Computed values

Compound & Symmetry & System & Functional & Remark & Result \\
\hline
Sc2GaSn3 & I41/amd & (101) surface, 8.2 Å film & hybrid DFT (HSE06) & - & near-Fermi-level density of states (DOS, window half-width ≈ 0.2 eV) 0.469 states/eV per atom \\
Sc2InSe & R-3m & (11-20) surface, 5.4 Å film & DFT-PBEsol & - & electron work function 3.4 eV \\
(110)-oriented tetragonal WMo$_{2}$Cr surface & P4/mmm & 4.3-Å-thick slab & MS-PBEl & doubtful: it includes the strain energy of another functional's geometry & surface energy σ 3.0 J m-2 \\
Hf$_{2}$AlN MAX phase & - & neutral aluminum-on-hafnium antisite defect (Al$_\text{Hf}$), periodic cell with 32 atoms & r2SCAN+SOC & - & near-Fermi-level density of states (DOS, window half-width ≈ 0.4 eV) 0.318 states/eV per atom \\
monoclinic W$_{2}$CoRuCu$_{3}$Ni & C2/m & - & AM05 & - & magnetization M 0.1 μB per atom \\
Y3Pd8Au & Cm & Ag substituting for Pd (site 4 of 4), 1 in 24 & r2SCAN+D3(BJ)+SOC & doubtful: the cells may differ in a second way, such as a distortion that only some of them made, so their differences needn't come from the stated change & near-Fermi-level density of states (DOS, window half-width ≈ 0.4 eV) 0.417 states/eV per atom \\
MoTe2 & - & Al substituting for Mo in a sheet, 6.25% Al & hybrid DFT (HSE06) & - & computed largest gap near E$_{F}$ 0.913 eV; computed highest occupied to lowest unoccupied eigenvalue gap 0.913 eV; net μ$_{spin}$ per cell 3 Bohr magnetons; largest atomic spin magnetic moment 0.519 Bohr magnetons \\
(010)-oriented monoclinic La$_{2}$AgF$_{8}$ surface & C2/m & 11.3-Å-thick slab & DFT-PBEsol & - & surface energy σ 0.4 J m-2 \\